{"formula": "tetragonal Ag3 Au1 Ca4 Pb8", "sg": "I-42m", "xc": "DFT (PBEsol)", "heat of formation [eV per atom]": -0.33}